First-principles data

Calculations on glassy Si0.54B0.27Mg0.19O1.68 with r²SCAN+rVV10 (remark: a learned potential made the glass) yield a mean bond length of 1.659 Å and a formation energy of -2.84 eV/atom. Calculations on amorphous Al43Mg23Si18B16 oxynitride with 47% N with r²SCAN+rVV10 (remark: a learned potential made the glass) yield a mean bond length of 1.829 Å and a formation energy of -2.10 eV/atom. Calculations on glassy Si0.38Al0.26B0.21Ca0.15O1.62 with r²SCAN+rVV10 (remark: a learned potential made the glass) yield a mean bond length of 1.798 Å and a formation energy of -3.02 eV/atom. Calculations on glassy silicon calcium magnesium boron oxynitride (Ca/(Si+Ca+Mg+B) = 0.2, Mg/(Si+Ca+Mg+B) = 0.16, B/(Si+Ca+Mg+B) = 0.1, N/(N+O) = 0.28) with r²SCAN+rVV10 (remark: a learned potential made the glass) yield a mean bond length of 1.928 Å and a formation energy of -2.48 eV/atom. With r²SCAN+rVV10, we obtain for glassy Si0.53K0.24B0.23O1.53 (remark: a learned potential made the glass) a mean bond length of 2.036 Å and a formation energy of -2.76 eV/atom. With r²SCAN+rVV10, we obtain for glassy silicon calcium boron oxynitride (Ca/(Si+Ca+B) = 0.35, B/(Si+Ca+B) = 0.27, N/(N+O) = 0.19) (remark: a learned potential made the glass) a mean bond length of 1.983 Å and a formation energy of -2.66 eV/atom.